TiTaNbC3 (I4mm), (110) surface plane, 4.4 Å thick film by MACE-MPA-0 (machine-learned potential) → surface energy 2.01 J/m2